First-principles data

At the HSE06 level, ordered MgTe0.25Se0.75 in No. 160 shows a theoretical band gap of 2.5 eV. At the r2SCAN level, Pb7Bi4Se13 in C2/m shows a bulk modulus K of 37 GPa. According to r²SCAN+rVV10, the (11-2) Cu16Hg7IrS8Si8Te24 surface in No. 8 has a surface energy of 0.5 J/m^2. At the r²SCAN+U level, Al2O7V2 in No. 15 shows a bulk modulus K of 137 GPa. According to r²SCAN+U, the (001) Mo2O9Zn3 surface in No. 11 has a surface energy of 0.5 J/m^2. At the HSE06 level, BeCdGe2P4 in No. 82 shows a valence band complexity factor Nv*K* from HSE06 of 1.2, a hole mass mh along the lowest-mass direction with the HSE06 hybrid functional of 0.42 m0, a mh* in the heaviest direction (HSE06) of 0.46 m0, a smallest HSE06-calculated vertical energy distance from the hole band to the next band near the VB edge of 0.06 eV, an assured HSE06 complexity factor for holes of 1.2 and an assured hole density-of-states effective mass (HSE06) of 0.49 m0. At the r²SCAN+rVV10 level, Mn15Sb16Sr8Y in No. 8 (remark: the magnetic order is undecided) shows a magnetization M of 0.1 μ_B/atom. According to LDA, AlCTa2 in No. 194 has a magnetization M of 0.0 μ_B/atom. At the r2SCAN level, NbTa2W8 in No. 12 shows a cell volume per atom of 16 Å3/atom. At the r2SCAN level, Cu15Ni2Y2 in No. 12 shows a magnetization M of 0.0 μ_B/atom. According to RPBE, the (001) surface of Hf2Ta2Rh in I4/mmm has a ΔE_O (RPBE) of -2.398 eV. At the r²SCAN+rVV10 level, the (100) face of triclinic Rb-feldspar (AlO8RbSi3) shows an electron affinity Eea calculated with a semilocal XC functional of 2.31 eV and a semilocal ionization energy of 7.88 eV. According to r2SCAN, the (213) surface of ZnSnBi2 in I-42d has a surface energy of 0.5 J/m^2. According to r²SCAN+rVV10, the (103) N2Zr3 surface in No. 71 has an electron work function of 3.1 eV. At the HSE06 level, BaCaO6Ti2 in No. 123 shows an E_f of -3.2 eV atom⁻¹. According to r2SCAN, Ca2O4Ti in No. 139 has a density ρ of 3.68 g/cc, a formation energy ΔEcp relative to the most competing phases of 43 meV per atom and a cohesive energy (E_coh) of 6.23 eV atom⁻¹. According to r²SCAN+rVV10, Hf2N3Y2 in No. 12 has an elongation of the Wulff polyhedron of 1.18, an equilibrium morphology flatness of 1.007, a Wulff area ratio A_{hkl}/A_total for the dominant form of 63 %, a mean specific surface energy of the Wulff polyhedron of 1.71 J/m^2, a formation energy of a 5-nanometer particle of -1.511 eV atom⁻¹ and a sphericity Ψ of the equilibrium particle shape of 0.85. At the r2SCAN level, MnCuGa in Imma shows a shear elastic modulus of 78 GPa and a Young's modulus (Y) of 189 GPa. At the r2SCAN level, AgBiCa in No. 186 shows a shear elastic modulus of 26 GPa and a Young's modulus (Y) of 67 GPa. According to r2SCAN, Ca4Rh7Sb6 in No. 229 has a magnetization M of 0.0 μ_B/atom. At the r2SCAN level, a dilute Mg dopant in MgPd16Si15 in No. 8 shows a dopant solution energy of -0.62 eV, an E_sol(dopant) at the solubility limit of 0.14 eV, a volume change per dopant atom of 2.8 Å³ and a solute-vacancy binding energy of -0.11 eV. According to r²SCAN+rVV10, Hf3Li4S8 in No. 166 has an E_f of -1.7 eV atom⁻¹. At the r2SCAN level, LaFe9Ga4C in I4/mcm shows a density ρ of 7.49 g/cc, a formation energy ΔEcp relative to the most competing phases of 56 meV per atom, a cohesive energy (E_coh) of 4.50 eV atom⁻¹ and a DOS at the Fermi level of 0.59 per eV per atom. At the HSE06 level, Ba8Nb4O24Ti3 in No. 156 shows a Nv*K* (electrons, HSE06) of 1, a HSE06 conduction-band effective mass in the light-mass direction of 0.92 m0, a smallest HSE06-calculated vertical energy difference between the electron band and the next band near the CB edge of 0.11 eV, an assured electron complexity factor (HSE06) of 1, an assured electron DOS mass mde calculated with the HSE06 hybrid functional of 1.38 m0 and a HSE06 minimum same-k energy spacing from the lowest conduction band to the next near the conduction band minimum (up to 5 eV) of 0.11 eV.